With PBEsol, we obtain for VFe5C2 [P21, No. 4] a total magnetic moment per atom of 0.45 Bohr magnetons per atom. Calculations on Fe2CoPt(100) [I-4m2, No. 119] (d_slab = 7.2 Å) with PBEsol yield a total magnetic moment per atom of 1.95 Bohr magnetons per atom.